Simulation summary

formula	symmetry	case	method	remark	result
rock-salt TiN	No. 225	-	DFT (PBE)	-	density of states within about 0.4 eV of the Fermi energy 0.426 states/eV per atom
Na4MnN2S	P4/mmm	-	DFT (LDA)	-	density of states within about 0.4 eV of the Fermi energy 0.319 states/eV per atom
PtNi3	Cmmm	-	DFT (PBEsol)	-	density of states within about 0.4 eV of the Fermi energy 1.489 states/eV per atom; spin polarization P close to the Fermi level -54.70 %; max. atomic spin moment m_s 0.789 μ_B
Al3In	I4/mmm	-	DFT (PBEsol)	-	density of states within about 0.4 eV of the Fermi energy 0.424 states/eV per atom; maximum phonon frequency at Γ (simulation cell) 240.1 cm⁻¹; polarization-averaged intraband plasma energy 12.23 eV; ab-plane unscreened plasma frequency 12.08 eV; Drude plasma energy ħω_p along the c axis 12.53 eV; ρ × λ (directional average) 5.257 10⁻¹⁶ Ω m²
NbMoS₄	No. 51	-	GFN1-xTB (tight binding)	-	density of states within about 0.4 eV of the Fermi energy 0.578 states/eV per atom
Ta₂NbAl₉	No. 12	neutral Ta monovacancy (V(Ta)), calculated in a cell of 24 atoms	DFT (LDA)	-	density of states within about 0.4 eV of the Fermi energy 0.219 states/eV per atom
ordered Si₂.₅Ge₀.₅C₂	No. 8	P replacing Si (P(Si)) (next to 3 C), on 1 of 15 sublattice sites	DFT (PBE)	-	density of states within about 0.4 eV of the Fermi energy 0.103 states/eV per atom
Ni	Fm-3m	In substituting for Ni, 12.5% In	revTPSS	-	density of states within about 0.4 eV of the Fermi energy 1.181 states/eV per atom; spin polarization P close to the Fermi level -48.11 %; max. atomic spin moment m_s 0.545 μ_B
HfZrTa4Nb6N12	Cm	-	DFT (r2SCAN)	-	density of states within about 0.4 eV of the Fermi energy 0.269 states/eV per atom; mixing energy relative to HfTa₂Nb₃N₆ and ZrTa₂Nb₃N₆ in the Pm structure 0.046 meV per atom
NbWMo₂Se₈	No. 187	-	rev-vdW-DF2	-	density of states within about 0.4 eV of the Fermi energy 0.252 states/eV per atom
rock-salt HfN	-	-	DFT (r2SCAN)	-	density of states within about 0.4 eV of the Fermi energy 0.290 states/eV per atom
Fe₅Rh₄Co	No. 83	-	DFT (PBE)	doubtful: the average over energy may be far from the value at the Fermi level itself, and can even change the other way	density of states within about 0.4 eV of the Fermi energy 0.938 states/eV per atom; spin polarization P close to the Fermi level -59.49 %
Ag₃Sb	No. 59	+1% biaxial strain in the (010) plane	DFT (PBEsol)	-	density of states within about 0.4 eV of the Fermi energy 0.268 states/eV per atom
Co₃Pt₂Al	No. 10	-	DFT (PBE)	-	density of states within about 0.4 eV of the Fermi energy 1.204 states/eV per atom; spin polarization P close to the Fermi level -63.21 %; max. atomic spin moment m_s 1.620 μ_B
C54 TiGe₂	-	neutral Ge monovacancy (V(Ge)), calculated in a cell of 36 atoms	r²SCAN+D3(BJ)-ATM	-	density of states within about 0.4 eV of the Fermi energy 0.439 states/eV per atom
HgTaO₃	No. 221	neutral O monovacancy (V(O)), calculated in a cell of 40 atoms	DFT (PBE)	-	density of states within about 0.4 eV of the Fermi energy 0.246 states/eV per atom
PdCoO₂ delafossite	-	neutral Pd-on-Co antisite defect (Pd(Co)), calculated in a cell of 28 atoms	DFT (PBE)	doubtful: the average over energy may be far from the value at the Fermi level itself, and can even change the other way	density of states within about 0.4 eV of the Fermi energy 0.358 states/eV per atom
HfZr3CN3	P3m1	P substituting for C, 1 in 4	rSCAN	-	density of states within about 0.4 eV of the Fermi energy 0.256 states/eV per atom
MoReS₂Te₂	No. 44	-	DFT (PBEsol)	-	density of states within about 0.4 eV of the Fermi energy 0.393 states/eV per atom
Mg2InB6	Cmmm	-	DFT (LDA)	-	density of states within about 0.4 eV of the Fermi energy 0.188 states/eV per atom
PtPd₂NiGe₄	No. 6	As replacing Ge (As(Ge)) (next to 2 Ni, 3 Pd and 1 Pt), As doping level: 25%	DFT (r2SCAN)	-	density of states within about 0.4 eV of the Fermi energy 0.352 states/eV per atom
Sn₃CuO₄	No. 99	In replacing Cu (In(Cu)), on 1 of 4 sublattice sites	DFT (r2SCAN)	-	density of states within about 0.4 eV of the Fermi energy 0.173 states/eV per atom
Zr₄WC₅	No. 166	neutral W-on-Zr antisite defect (W(Zr)) (site 1 of 2), calculated in a cell of 30 atoms	DFT (PBEsol)	-	density of states within about 0.4 eV of the Fermi energy 0.253 states/eV per atom
Ta3W3N4	P4mm	O substituting for N (site 4 of 4), 12.5% O	DFT (PBEsol)	-	density of states within about 0.4 eV of the Fermi energy 0.304 states/eV per atom